Calculated properties

## underdense amorphous InGaZnO₄ of density 5.53 g/cm³, Ga atom (neighbours O at 1.83, 1.84, 1.86 and 1.91 Å; nearest metal In at 3.02 Å; 5.27 Å from the defect) at an O vacancy holding one H (charge 0; as H on metal; the missing O was bonded to 1 In and 2 Zn; nearest metals Zn at 1.5 Å, Zn at 2.2 Å, In at 2.3 Å, Ga at 3.0 Å and Zn at 3.4 Å)
LAK on r2SCAN geometries results
remark: a learned potential made the glass; it may ionize in a larger cell; this form is never the stable one in HSE06
net s spin on the atom (in its PAW sphere): 0.002 electrons
net p spin on the atom (in its PAW sphere): 0.003 electrons
net d spin on the atom (in its PAW sphere): 0.001 electrons

## amorphous In-Ga oxide (In:Ga = 1:5), O atom (neighbours Ga at 1.85 Å (which has 4 O), Ga at 1.88 Å (3 O), Ga at 1.90 Å (5 O); 2.54 Å from the defect) at an O vacancy holding one H (charge 0; as H on metal; the missing O was bonded to 4 Ga; nearest metals Ga at 1.9 Å, Ga at 2.1 Å, Ga at 2.5 Å, Ga at 2.5 Å and Ga at 2.6 Å)
HSE06 on r2SCAN geometries results
remark: a learned potential made the glass; it may ionize in a larger cell; this form is never the stable one in HSE06
net s spin on the atom (in its PAW sphere): 0.010 electrons
net p spin on the atom (in its PAW sphere): 0.035 electrons

## non-crystalline In-Ga oxide of metal composition In:Ga = 1:1, In atom (neighbours O at 2.01, 2.06, 2.09, 2.27 and 2.54 Å; nearest metal Ga at 3.30 Å; 3.92 Å from the defect) at an O vacancy with one H 3.2 Å away (charge 0; as H on metal; the missing O was bonded to 1 In and 2 Ga; the metals nearest to the vacant site are In at 1.6 Å, Ga at 2.0 Å, Ga at 2.7 Å, Ga at 3.5 Å and In at 3.7 Å)
LAK on r2SCAN geometries results
remark: a learned potential made the glass; this form is never the stable one in HSE06
net s spin on the atom (in its PAW sphere): 0.002 electrons
net p spin on the atom (in its PAW sphere): 0.001 electrons
net d spin on the atom (in its PAW sphere): 0.001 electrons

## amorphous Ga-Zn oxide (Ga:Zn = 5:1), H atom (neighbours Ga at 1.59 Å (which has 4 O); nearest O at 2.53 and 2.57 Å) at an O vacancy with one H 2.3 Å away (charge 0; as H on metal; the missing O was bonded to 3 Ga; the metals nearest to the vacant site are Ga at 1.6 Å, Ga at 1.7 Å, Ga at 1.9 Å, Zn at 3.2 Å and Ga at 3.3 Å)
HSE06 on r2SCAN geometries results
remark: a learned potential made the glass; this form is never the stable one in HSE06
net s spin on the atom (in its PAW sphere): 0.003 electrons

## amorphous In-Ga-Zn oxide (In:Ga:Zn = 3:1:2), H atom (neighbours In at 1.79 Å (which has 4 O), Zn at 2.12 Å (4 O); nearest O at 2.37 and 2.58 Å) at an O vacancy with one H 2.7 Å away (charge 0; as H on metal; the missing O was bonded to 1 In, 1 Ga and 2 Zn; the metals nearest to the vacant site are Ga at 1.7 Å, In at 2.0 Å, Zn at 2.8 Å, Zn at 3.0 Å and Zn at 3.0 Å)
r2SCAN results
remark: a learned potential made the glass; it may ionize in a larger cell; this form is never the stable one in HSE06
net s spin on the atom (in its PAW sphere): 0.029 electrons

## non-crystalline In-Zn oxide of metal composition In:Zn = 1:1, Zn atom (neighbours O at 1.87 and 1.91 Å; H at 1.66 Å; nearest metal Zn at 2.78 Å; 1.66 Å from the defect) at an O vacancy holding one H (charge 0; as H on metal; the missing O was bonded to 1 In and 2 Zn; nearest metals Zn at 1.8 Å, Zn at 1.9 Å, In at 2.7 Å, Zn at 3.2 Å and Zn at 3.7 Å)
LAK on r2SCAN geometries results
remark: a learned potential made the glass; this form is never the stable one in HSE06
net s spin on the atom (in its PAW sphere): -0.003 electrons
net p spin on the atom (in its PAW sphere): 0.010 electrons
net d spin on the atom (in its PAW sphere): 0.014 electrons

## non-crystalline Ga-Zn oxide of metal composition Ga:Zn = 1:2, H atom (neighbours Ga at 1.58 Å (which has 3 O); nearest O at 2.70 and 2.71 Å) at an O vacancy holding one H (charge 0; as H on metal; the missing O was bonded to 2 Ga and 1 Zn; nearest metals Ga at 1.7 Å, Ga at 2.0 Å, Zn at 2.1 Å, Zn at 2.5 Å and Zn at 3.4 Å)
HSE06 on r2SCAN geometries results
remark: a learned potential made the glass; this form is never the stable one in HSE06
net s spin on the atom (in its PAW sphere): 0.019 electrons

## amorphous indium gallium zinc oxide with an atomic ratio of In:Ga:Zn = 5:1:6, In atom (neighbours O at 2.10, 2.15, 2.27, 2.29 and 2.38 Å; H at 2.02 Å; nearest metal In at 3.31 Å; 2.02 Å from the defect) at an O vacancy holding one H (charge 0; as H on metal; the missing O was bonded to 2 In and 2 Zn; nearest metals In at 1.6 Å, In at 2.1 Å, Zn at 2.3 Å, Zn at 3.1 Å and Zn at 3.5 Å)
LAK on r2SCAN geometries results
remark: a learned potential made the glass; it may ionize in a larger cell; this form is never the stable one in HSE06
net s spin on the atom (in its PAW sphere): 0.001 electrons
net p spin on the atom (in its PAW sphere): 0.003 electrons
net d spin on the atom (in its PAW sphere): 0.002 electrons

## amorphous In-Ga-Zn oxide (In:Ga:Zn = 4:1:1), In atom (neighbours O at 2.12, 2.13, 2.14, 2.14 and 2.15 Å; H at 2.07 Å; nearest metal Zn at 2.92 Å; 2.07 Å from the defect) at an O vacancy holding one H (charge 0; as H on metal; the missing O was bonded to 3 In; nearest metals Ga at 2.0 Å, In at 2.3 Å, In at 2.3 Å, In at 2.6 Å and In at 3.7 Å)
HSE06 on r2SCAN geometries results
remark: a learned potential made the glass; the structure isn't a minimum in HSE06; it may ionize in a larger cell; this form is never the stable one in HSE06
net s spin on the atom (in its PAW sphere): 0.005 electrons
net p spin on the atom (in its PAW sphere): 0.010 electrons
net d spin on the atom (in its PAW sphere): 0.006 electrons

## amorphous In-Ga oxide (In:Ga = 1:2), H atom (neighbours In at 1.84 Å (which has 4 O), In at 2.05 Å (5 O), Ga at 2.19 Å (3 O); nearest O at 2.64 and 2.72 Å) at an O vacancy holding one H (charge 0; as H on metal; the missing O was bonded to 2 In and 2 Ga; nearest metals Ga at 1.8 Å, In at 2.0 Å, In at 2.3 Å, Ga at 2.5 Å and Ga at 3.7 Å)
LAK on r2SCAN geometries results
remark: a learned potential made the glass; it may ionize in a larger cell; this form is never the stable one in HSE06
net s spin on the atom (in its PAW sphere): 0.016 electrons

## amorphous indium gallium zinc oxide with an atomic ratio of In:Ga:Zn = 2:1:1, H atom (neighbours In at 1.78 Å (which has 3 O), In at 2.12 Å (5 O); nearest O at 2.61 and 2.70 Å) at an O vacancy with one H 2.3 Å away (charge 0; as H on metal; the missing O was bonded to 4 In; the metals nearest to the vacant site are In at 1.9 Å, In at 2.3 Å, In at 2.6 Å, In at 2.8 Å and In at 3.5 Å)
r2SCAN results
remark: a learned potential made the glass; this form is never the stable one in HSE06
net s spin on the atom (in its PAW sphere): 0.011 electrons

## glassy Ga₂O₃, H atom (neighbours Ga at 1.59 Å (which has 3 O), Ga at 2.19 Å (4 O); nearest O at 2.46 and 2.58 Å) at an O vacancy holding one H (charge 0; as H on metal; the missing O was bonded to 3 Ga; nearest metals Ga at 1.9 Å, Ga at 2.1 Å, Ga at 2.1 Å, Ga at 3.1 Å and Ga at 3.6 Å)
r2SCAN results
remark: a learned potential made the glass; this form is never the stable one in HSE06
net s spin on the atom (in its PAW sphere): 0.001 electrons

## amorphous indium gallium zinc oxide with an atomic ratio of In:Ga:Zn = 10:1:1, O atom (neighbours In at 2.09 Å (which has 5 O), In at 2.13 Å (4 O), In at 2.14 Å (5 O), In at 2.43 Å (7 O); 2.78 Å from the defect) at an O vacancy (charge +1; the missing O was bonded to 2 In and 1 Ga; nearest metals In at 1.8 Å, In at 2.2 Å, Ga at 2.8 Å, In at 3.2 Å and In at 3.5 Å)
HSE06 on r2SCAN geometries results
remark: a learned potential made the glass; it may ionize in a larger cell; this form is never the stable one in HSE06
net s spin on the atom (in its PAW sphere): 0.008 electrons
net p spin on the atom (in its PAW sphere): 0.062 electrons

## amorphous In-Ga-Zn oxide (In:Ga:Zn = 1:1:4), O atom (neighbours Zn at 1.91 Å (which has 4 O), Zn at 1.93 Å (3 O), Zn at 2.16 Å (4 O), In at 2.22 Å (6 O); 2.67 Å from the defect) at an O vacancy with one H 2.3 Å away (charge 0; as H on metal; the missing O was bonded to 1 In and 3 Zn; the metals nearest to the vacant site are Zn at 1.7 Å, Zn at 1.8 Å, Zn at 1.8 Å, In at 2.3 Å and Ga at 3.6 Å)
LAK on r2SCAN geometries results
remark: a learned potential made the glass; it may ionize in a larger cell; this form is never the stable one in HSE06
net s spin on the atom (in its PAW sphere): 0.002 electrons
net p spin on the atom (in its PAW sphere): 0.043 electrons

## non-crystalline In-Zn oxide of metal composition In:Zn = 1:5, Zn atom (neighbours O at 1.94, 1.95 and 2.04 Å; nearest metal Zn at 2.76 Å; 1.85 Å from the defect) with the most spin in its sphere at an O vacancy with one H 2.0 Å away (charge 0; as H on metal; the missing O was bonded to 4 Zn; the metals nearest to the vacant site are Zn at 1.9 Å, Zn at 1.9 Å, Zn at 2.3 Å, Zn at 2.4 Å and Zn at 3.4 Å)
r2SCAN results
remark: a learned potential made the glass; it may ionize in a larger cell; this form is never the stable one in HSE06
net s spin on the atom (in its PAW sphere): 0.052 electrons
net p spin on the atom (in its PAW sphere): 0.049 electrons
net d spin on the atom (in its PAW sphere): 0.002 electrons

## amorphous indium gallium zinc oxide with an atomic ratio of In:Ga:Zn = 2:3:1, Ga atom (neighbours O at 1.83, 1.84 and 1.90 Å; nearest metal Zn at 2.91 Å; 1.83 Å from the defect) with the most spin in its sphere at an O vacancy (charge +1; the missing O was bonded to 1 In and 2 Ga; nearest metals Ga at 1.8 Å, In at 2.0 Å, Ga at 2.2 Å, Zn at 3.0 Å and In at 3.2 Å)
LAK on r2SCAN geometries results
remark: a learned potential made the glass; this form is never the stable one in HSE06
net s spin on the atom (in its PAW sphere): 0.069 electrons
net p spin on the atom (in its PAW sphere): 0.094 electrons
net d spin on the atom (in its PAW sphere): 0.011 electrons

## amorphous In-Zn oxide (In:Zn = 2:1), Zn atom (neighbours O at 1.87, 1.94 and 2.00 Å; nearest metal In at 2.96 Å; 2.36 Å from the defect) at an O vacancy with one H 2.7 Å away (charge 0; as H on metal; the missing O was bonded to 3 In; the metals nearest to the vacant site are In at 1.7 Å, Zn at 2.4 Å, In at 2.5 Å, Zn at 2.5 Å and Zn at 3.2 Å)
r2SCAN results
remark: a learned potential made the glass; the structure isn't a minimum in HSE06; it may ionize in a larger cell; this form is never the stable one in HSE06
net s spin on the atom (in its PAW sphere): -0.003 electrons
net p spin on the atom (in its PAW sphere): 0.009 electrons
net d spin on the atom (in its PAW sphere): 0.018 electrons

## amorphous In-Ga oxide (In:Ga = 2:1), In atom (neighbours O at 1.99, 2.20, 2.21 and 2.59 Å; H at 2.07 Å; nearest metal Ga at 3.02 Å; 1.75 Å from the defect) with the most spin in its sphere at an O vacancy holding one H (charge 0; as H on metal; the missing O was bonded to 2 In and 2 Ga; nearest metals In at 1.8 Å, Ga at 2.1 Å, In at 2.5 Å, Ga at 2.9 Å and In at 3.0 Å)
r2SCAN results
remark: a learned potential made the glass; it may ionize in a larger cell; this form is never the stable one in HSE06
net s spin on the atom (in its PAW sphere): 0.100 electrons
net p spin on the atom (in its PAW sphere): 0.069 electrons
net d spin on the atom (in its PAW sphere): 0.008 electrons

## amorphous Ga-Zn oxide (Ga:Zn = 1:5), O atom (neighbours Ga at 1.84 Å (which has 3 O), Ga at 1.88 Å (4 O), Zn at 2.05 Å (4 O); 2.51 Å from the defect) at an O vacancy (charge +1; the missing O was bonded to 1 Ga and 3 Zn; nearest metals Ga at 1.7 Å, Zn at 2.0 Å, Zn at 2.6 Å, Zn at 2.8 Å and Ga at 3.2 Å)
r2SCAN results
remark: a learned potential made the glass; this form is never the stable one in HSE06
net s spin on the atom (in its PAW sphere): 0.004 electrons
net p spin on the atom (in its PAW sphere): 0.086 electrons

## glassy In₂O₃, In atom (neighbours O at 2.12, 2.14, 2.18, 2.21, 2.22 and 2.29 Å; nearest metal In at 3.00 Å; 4.63 Å from the defect) at an O vacancy with one H 3.3 Å away (charge 0; as H on metal; the missing O was bonded to 3 In; the metals nearest to the vacant site are In at 1.6 Å, In at 2.1 Å, In at 2.4 Å, In at 3.1 Å and In at 3.8 Å)
LAK on r2SCAN geometries results
remark: a learned potential made the glass; this form is never the stable one in HSE06
net s spin on the atom (in its PAW sphere): 0.003 electrons
net p spin on the atom (in its PAW sphere): 0.003 electrons
net d spin on the atom (in its PAW sphere): 0.002 electrons

## amorphous In-Ga-Zn oxide (In:Ga:Zn = 1:4:1), O atom (neighbours Ga at 1.83 Å (which has 4 O), Ga at 1.84 Å (3 O), In at 2.15 Å (5 O); 2.96 Å from the defect) at an O vacancy holding one H (charge 0; as H on metal; the missing O was bonded to 1 In and 2 Ga; nearest metals Ga at 1.7 Å, Ga at 1.9 Å, In at 2.4 Å, Ga at 3.4 Å and Zn at 3.5 Å)
LAK on r2SCAN geometries results
remark: a learned potential made the glass; it may ionize in a larger cell; this form is never the stable one in HSE06
net s spin on the atom (in its PAW sphere): 0.007 electrons
net p spin on the atom (in its PAW sphere): 0.045 electrons

## amorphous indium gallium zinc oxide with an atomic ratio of In:Ga:Zn = 4:2:3, Zn atom (neighbours O at 1.91, 1.97, 1.99 and 2.00 Å; nearest metal Ga at 2.97 Å; 3.87 Å from the defect) at an O vacancy holding one H (charge 0; as H on metal; the missing O was bonded to 1 In, 1 Ga and 1 Zn; nearest metals Ga at 2.1 Å, Zn at 2.2 Å, In at 2.5 Å, Zn at 3.0 Å and Zn at 3.5 Å)
HSE06 on r2SCAN geometries results
remark: a learned potential made the glass; it may ionize in a larger cell; this form is never the stable one in HSE06
net s spin on the atom (in its PAW sphere): 0.003 electrons
net p spin on the atom (in its PAW sphere): 0.004 electrons
net d spin on the atom (in its PAW sphere): 0.002 electrons

## non-crystalline Ga-Zn oxide of metal composition Ga:Zn = 1:1, Zn atom (neighbours O at 1.93, 2.02 and 2.02 Å; nearest metal Zn at 2.65 Å; 1.85 Å from the defect) at an O vacancy holding one H (charge 0; as H on metal; the missing O was bonded to 1 Ga and 3 Zn; nearest metals Zn at 1.8 Å, Ga at 1.9 Å, Zn at 1.9 Å, Zn at 2.0 Å and Zn at 3.7 Å)
LAK on r2SCAN geometries results
remark: a learned potential made the glass; it may ionize in a larger cell; this form is never the stable one in HSE06
net s spin on the atom (in its PAW sphere): 0.083 electrons
net p spin on the atom (in its PAW sphere): 0.067 electrons
net d spin on the atom (in its PAW sphere): 0.001 electrons

## non-crystalline Ga-Zn oxide of metal composition Ga:Zn = 2:1, O atom (neighbours Ga at 1.99 Å (which has 6 O), Ga at 2.01 Å (4 O), Zn at 2.08 Å (4 O), Ga at 2.17 Å (5 O); 2.62 Å from the defect) at an O vacancy (charge +1; the missing O was bonded to 2 Ga and 1 Zn; nearest metals Ga at 1.7 Å, Ga at 1.8 Å, Zn at 2.1 Å, Zn at 3.1 Å and Ga at 3.3 Å)
r2SCAN results
remark: a learned potential made the glass; this form is never the stable one in HSE06
net s spin on the atom (in its PAW sphere): 0.010 electrons
net p spin on the atom (in its PAW sphere): 0.092 electrons